short-circuited RhAl/PbZr0.5Ti0.5O3/RhAl (001) heterostructure with Rh-terminated RhAl and with PbZr0.5Ti0.5O3 in the tetragonal P4mm phase, 16 cation planes thick, ending in (Zr,Ti)O2 below and PbO above, ordered alloy, CsCl-type RhAl strained to fit the film, abrupt single-domain model, polarized toward the top interface by r2SCAN+rVV10 (remark: not checked against measurements; the electrode is strained by up to 5.2%) → electric field across the film thickness (negative when opposing the polarisation) -1.5 MV/cm
shorted capacitor of wurtzite AlN (0001) on Pt(111) and under Ti-ended TiN(111), 8 cation planes thick, fcc Pt and rock-salt TiN strained to fit the film, abrupt single-domain model, polarized away from the top interface by LDA on r2SCAN+rVV10 geometries (remark: not checked against measurements) → electric field across the film thickness (negative when opposing the polarisation) 6.4 MV/cm
shorted capacitor with a tetragonal BaTiO3 (001) ferroelectric layer (P4mm) on SrRuO3(001) with SrO termination and under Ir(001), 17 cation planes, TiO2-terminated, cubic perovskite SrRuO3 and fcc Ir electrodes strained to the film, abrupt single-domain model, P down, away from the top interface by PBEsol on r2SCAN+rVV10 geometries (remark: not checked against measurements; sensitive to spin; a band edge is near the Fermi level in r2SCAN+rVV10, so carriers may spill into the film) → electric field across the film thickness (negative when opposing the polarisation) -1.0 MV/cm
shorted MIM structure with tantalum-terminated TaN(111) plates and a (100)-oriented P42/nmc HfO2 dielectric, single-domain abrupt model, 8 cation planes, clamped to the polar phase's lattice, pseudocubic indices, fourfold axis in-plane along the polar phase's long axis, rock-salt TaN strained to the film by RPBE on r2SCAN+rVV10 geometries (remark: not checked against measurements; an electrode reconstructed) → out-of-plane E-field magnitude inside the film 0.1 MV/cm
FE Hf0.5Zr0.5O2(111) (Pca2_1) between (111)-oriented platinum plates with no voltage across them, 6 cation planes thick, ordered alloy, fcc Pt strained to fit the film, abrupt single-domain model, polarization counted from cubic fluorite, with Al in place of all the outermost cations and 1/2 O removed for each outermost cation at its top interface, polarized toward the top interface by RPBE on r2SCAN+rVV10 geometries (remark: not checked against measurements; an electrode reconstructed) → electric field across the film thickness (negative when opposing the polarisation) 3.1 MV/cm
wurtzite Al0.86Sc0.14N(0001) capacitor with short-circuited Al(111) electrodes, monodomain ferroelectric 8 cation layers thick, fcc Al strained to be commensurate with it, less abundant cation ordered into zigzag chains, sharp interfaces by r2SCAN+rVV10 (remark: not checked against measurements; an electrode reconstructed) → electric field across the film thickness (negative when opposing the polarisation) 1.5 MV/cm
ferroelectric Pca2_1 Hf0.5Zr0.5O2(001) film sandwiched between O-terminated RuO2(100) electrodes under short-circuit conditions, 8 cation planes thick, ordered alloy, rutile RuO2 strained to fit the film, abrupt single-domain model, polarization counted from cubic fluorite, with 1/2 N added for each outermost cation at its top interface, polarized away from the top interface by PBEsol on r2SCAN+rVV10 geometries (remark: not checked against measurements; sensitive to spin) → electric field across the film thickness (negative when opposing the polarisation) -6.8 MV/cm
a shorted capacitor of wurtzite Ga0.67Sc0.33N (0001) between Ir-ended IrAl(001) electrodes, 8 cation planes thick, ordered alloy with zigzag chains of the rarer cation, CsCl-type IrAl strained to fit the film, abrupt single-domain model by LDA on r2SCAN+rVV10 geometries (remark: not checked against measurements) → electric field across the film thickness (negative when opposing the polarisation) -1.0 MV/cm
RuAl(110)/FE-Hf0.5Zr0.5O2(001) (Pca2_1)/RuAl(110) junction at zero bias (short circuit), 8 ML (cation planes), ordered, CsCl-type RuAl strained in-plane to the film, sharp interfaces, single domain, cubic-fluorite reference for P, 1/2 extra F per terminal cation at the top interface, P toward the top interface by RPBE on r2SCAN+rVV10 geometries (remark: not checked against measurements) → electric field across the film thickness (negative when opposing the polarisation) 2.7 MV/cm
a shorted capacitor of tetragonal (P4mm) BaTiO3 (001) between Pt(001) electrodes, 17 cation planes thick, ending in TiO2, fcc Pt strained to fit the film, abrupt single-domain model, with Hf in place of all the outermost cations at its top interface, polarized toward the top interface, reached by spontaneous reversal from the opposite polarity by r2SCAN+rVV10 (remark: not checked against measurements) → electric field across the film thickness (negative when opposing the polarisation) 0.6 MV/cm
a shorted capacitor of polar (Pca21) Hf0.5Zr0.5O2 (001) between Ru(0001) electrodes, 8 cation planes thick, ordered alloy, hcp Ru strained to fit the film, abrupt single-domain model, polarization counted from cubic fluorite by PBEsol on r2SCAN+rVV10 geometries (remark: not checked against measurements; the electrode is strained by up to 5.9%) → electric field across the film thickness (negative when opposing the polarisation) 2.6 MV/cm
a shorted capacitor of polar (Pca21) ZrO2 (001) between Ta(110) electrodes, 8 cation planes thick, bcc Ta strained to fit the film, abrupt single-domain model, polarization counted from cubic fluorite by RPBE on r2SCAN+rVV10 geometries (remark: not checked against measurements) → electric field across the film thickness (negative when opposing the polarisation) 2.6 MV/cm
short-circuited NiAl/PbZr0.5Ti0.5O3/NiAl (001) heterostructure with Ni-terminated NiAl and with PbZr0.5Ti0.5O3 in the tetragonal P4mm phase, 16 cation planes thick, ending in (Zr,Ti)O2 below and PbO above, ordered alloy, CsCl-type NiAl strained to fit the film, abrupt single-domain model, polarized toward the top interface by PBEsol on r2SCAN+rVV10 geometries (remark: not checked against measurements) → electric field across the film thickness (negative when opposing the polarisation) -1.9 MV/cm
short-circuited Co(0001)/HfO2(111)/Co(0001) capacitor with a polar Pca2_1 film, 6 cation monolayers, misfit taken up by straining the hcp Co, atomically abrupt interfaces, no domain walls, polarization referred to the cubic fluorite structure by r2SCAN+rVV10 (remark: not checked against measurements; an electrode reconstructed) → electric field across the film thickness (negative when opposing the polarisation) 0.9 MV/cm
zero-bias junction of w-Ga0.67Sc0.33N(0001) with Ti-terminated TiC(111) on both sides, t = 8 cation layers, cation-ordered alloy (minority species in zigzag chains), TiC (B1) strained to lattice-match the film, monodomain state by r2SCAN+rVV10 (remark: not checked against measurements; the electrode is strained by up to 6.3%; an interface reacted; rough, as the potential in the film isn't linear) → electric field across the film thickness (negative when opposing the polarisation) -3.0 MV/cm
short-circuited Mo(110)/Hf0.5Zr0.5O2(001)/Mo(110) capacitor with a polar Pca2_1 film, 8 cation monolayers, chemically ordered alloy, epitaxially strained bcc Mo, ideal abrupt monodomain, nonpolar reference cubic fluorite, Ti substituted for the electrode metal in the plane next to the film at the top interface, P pointing into the top interface by LDA on r2SCAN+rVV10 geometries (remark: not checked against measurements; a band edge is near the Fermi level in r2SCAN+rVV10, so carriers may spill into the film) → electric field across the film thickness (negative when opposing the polarisation) -5.3 MV/cm